In2Ga4AsSb5 (P3m1), Sn substituting for Sb (site 3 of 5), 1 in 15; DFT (PBEsol) (remark: doubtful: the moment doesn't fit the electron count, so bands are partly filled on this k-mesh); total spin magnetic moment of the cell 0.696 μ_B; largest atomic spin magnetic moment 0.067 μ_B
Ni2Pd2Cu (Cmcm); DFT (PBEsol); alloy formation enthalpy from the I4/mmm parent compounds Pd₄Cu and Ni₄Cu 38.18 meV atom⁻¹; Hill-averaged Poisson ratio 0.349; longitudinal sound speed in the polycrystalline material 5.236 km/s; transverse acoustic velocity vT in polycrystalline form 2.523 km/s; elastic Debye temperature θD 365.2 K